YNiSn (Pnma) by PBE => total magnetic moment per atom 0.00 μB/atom
hafnyl sulfate (HfO(SO$_{4}$)) (C2/c) by r²SCAN => total magnetic moment per atom 0.00 μB/atom
Na$_{2}$ZnSi$_{2}$O$_{6}$ (Fdd2) by r²SCAN => total magnetic moment per atom 0.00 μB/atom
DyNiPt$_{3}$Al$_{5}$ (P3m1) by r²SCAN (remark: 4f moments left out) => total magnetic moment per atom 0.00 μB/atom
SmIr$_{4}$B$_{4}$ (P4$_{2}$/n) by r²SCAN (remark: 4f moments left out) => total magnetic moment per atom 0.00 μB/atom
tetragonal bismuth(III) oxyiodide by vdW-DF3-opt2 => total magnetic moment per atom 0.00 μB/atom
La3Sb (Pm-3m) by PBE => total magnetic moment per atom 0.00 μB/atom
AgRe3Se5 (P-1) by r²SCAN+rVV10 => total magnetic moment per atom 0.00 μB/atom
Ca$_{7}$Ag$_{4}$Si$_{4}$ (Imm2) by r²SCAN => total magnetic moment per atom 0.00 μB/atom
Pa$_{2}$Mo (I4/mcm) by r²SCAN+rVV10 => total magnetic moment per atom 0.00 μB/atom
zinc monosulfide (ZnS) (P4/nmm) by r²SCAN+rVV10 => total magnetic moment per atom 0.00 μB/atom
Ba$_{2}$ZnAsN (P2$_{1}$/m) by r²SCAN+rVV10 => total magnetic moment per atom 0.00 μB/atom
Fe2TbSi2 (#139) by r²SCAN (remark: 4f moments left out) => total magnetic moment per atom 1.00 μB/atom
beta-trilithium tantalate (C2/c) by r²SCAN => total magnetic moment per atom 0.00 μB/atom
potassium orthomolybdate (K$_{2}$MoO$_{4}$) (Pnma) by r²SCAN => total magnetic moment per atom 0.00 μB/atom
MgRh$_{3}$Te$_{6}$ (R$\bar{3}$) by r²SCAN => total magnetic moment per atom 0.00 μB/atom
ZnNi4B4 (#59) by r²SCAN => total magnetic moment per atom 0.00 μB/atom
Na2CN2 (C2/m) by r²SCAN => total magnetic moment per atom 0.00 μB/atom
Mg4B6O13 (I-43m) by r²SCAN => total magnetic moment per atom 0.00 μB/atom
RaSeS (Fmmm) by r²SCAN+rVV10 => total magnetic moment per atom 0.00 μB/atom
SmRu2Al2B (P4/mmm) by r²SCAN (remark: 4f moments left out) => total magnetic moment per atom 0.00 μB/atom
HoRh3C (Pm-3m) by r²SCAN (remark: 4f moments left out) => total magnetic moment per atom 0.00 μB/atom
BaSi$_{7}$N$_{10}$ (Pc) by r²SCAN => total magnetic moment per atom 0.00 μB/atom
NiZrS$_{2}$ (P3m1) by HSE06 => total magnetic moment per atom 0.00 μB/atom